Calculations on KCaI3 (Cmcm) with DFT (r2SCAN) yield a formation enthalpy of -1.8 eV atom⁻¹.